DFT results

Within G₀W₀@r2SCAN, orthorhombic AlSbO4 (aluminum antimonate) in Pna21 (gap: G0W0, wavelength: 589, thickness: 500) is found to have a computed band gap by G0W0 to which the spectrum is moved of 4.83 eV.